When InTeI [P-1] is calculated with rVV10, the calculated band gap is 0.82 eV.